Computed values

- hexagonal Ti6CuTeSe (space group P-6): GGA-PBEsol ΔE_f -0.52 eV per atom
- monoclinic ordered CdGeSb1.5P0.5 (space group C2): LDA (remark: doubtful: it includes the strain energy of another functional's geometry) ΔE_f 0.04 eV per atom